Simulation summary

| Compound | Case | Functional | Remark | Result |
|---|---|---|---|---|
| a Si dangling bond (backed by three C) near the interface of nitrided SiO2 on the polar faces of 4H-SiC | 0.7 Å into the 4H-SiC from interface 1, the Si face, (0001), of 4H-SiC against nitrided SiO2, total charge 0, reaction: Si• + H2 → Si-H + H | HISS | one path at one site in one model; the same calculation in HSE06 missed its lab check | forward barrier 0.59 eV |
| a regular Si-Si bond near the interface of SiO2 on Si(001) | 0.2 Å into the amorphous SiO2 from interface 2, total charge 0, reaction: Si-Si + NH3 → Si-NH2 + H-Si | HISS | one path at one site in one model; the bonds that change differ from those named; not checked against measurements | forward barrier 3.32 eV; reverse barrier 1.09 eV; reaction energy (final less initial state) 2.23 eV |
| Ge DB (Si3≡Ge•) near the relaxed-Si0.75Ge0.25(001)/SiO2 interface | 0.5 Å into the Si0.75Ge0.25 from interface 2, total charge 0, reaction: Ge• + H2 → Ge-H + H | HISS | one path at one site in one model; the same calculation in HSE06 missed its lab check | forward barrier 1.34 eV |
| threefold-coordinated N with a dangling bond (bonded to three Ga) near Si3N4/GaN interfaces on polar GaN faces | 0.8 Å into the GaN from interface 2, the N face, (000-1), of GaN against Si3N4, total charge 0, reaction: N-H + H′2 → N-H′ + HH′ | r2SCAN+rVV10 | one path at one site in one model; an end point may not be fully relaxed; more than one step, with one saddle converged; the path dips below its start; not checked against measurements | forward barrier 0.78 eV |